Si(100)-(2×1), with one NH2 and one H on each dimer, and every NH2 on the same side of the row versus amorphous SiO2 with 4.1 OH per nm², initial uptake of HfCl4 with no inhibitor, precursor at 10 Pa | transition-state theory on r2SCAN+rVV10 (no better than guessing on published processes) (remark: this method missed its lab check on sticking probabilities; first steps on ideal surfaces, not a film's selectivity; one patch of a glass that a learned potential made; the slab has a lower form; this approach missed its lab check on selectivity; uptake on nitrided Si is rough) | log10 of the uptake rate on nitrided Si over that on SiO2 (150 °C): 0.0 | log10 of the uptake rate on nitrided Si over that on SiO2 (350 °C): -1.8